Calculated properties

Calculations on single rhenium atom on free-standing graphene with a divacancy whose 4 rim carbons each carry one H with RPBE on r2SCAN+rVV10 geometries (remark: the same calculation in r2SCAN+rVV10 missed its lab check; the highest hop lies on one face, not in the crossing) yield a transition-state energy for passing through the sheet, relative to an adatom on the pristine sheet of -0.11 eV.